Computed values

[DFT-HSE06] 4H-carborundum, Be substitutional on C (Be_{C}), 4H polytype, charge +1, spin 3/2, on the quasi-cubic site of C, about C3v symmetry, nucleus: Si with 3 C at 1.85 Å and 1 Be at 2.11 Å, 2.11 Å from the atom with the most spin (remark: this charge is never the stable one): site spin magnetisation (Voronoi-cell integration) = 0.231 electrons, integrated s spin density inside the atomic PAW sphere = 0.010 electrons, site-projected net spin of p character (PAW sphere) = 0.109 electrons, atomic d spin population ρd (PAW sphere) = 0.026 electrons
[r2SCAN on HSE06 geometries] polar orthorhombic hafnium(IV) oxide (space group Pca21), F-F pair (F_{O}–F_{O}), charge -1, spin 1/2, on the O site with 3 Hf at a mean 2.10 Å and the O site with 4 Hf at a mean 2.18 Å, about C1 symmetry, nucleus: Hf with 6 O at 2.13 to 2.23 Å and 1 F at 2.30 Å, 3.31 Å from the atom with the most spin (remark: this charge is never the stable one; the electron may be partly the host's own): site spin magnetisation (Voronoi-cell integration) = 0.061 electrons
[DD-PBE0 on HSE06 geometries] diamond cubic Si (space group Fd-3m), Pt on Si's site next to S on Si's site, charge -1, spin 1/2, about Cs symmetry, nucleus: Si with 4 Si at 2.36 to 2.37 Å, 3.83 Å from the atom with the most spin, mean of 2 alike (remark: this charge is never the stable one): site spin magnetisation (Voronoi-cell integration) = 0.045 electrons